With N12, we obtain for trigonal BGa₃P₃Sb [P3m1] a formation energy of -0.03 eV per atom.
With DFT-HSE06, we obtain for monoclinic Al₂OS₅Si₂ [Cm] a formation energy of -1.12 eV per atom.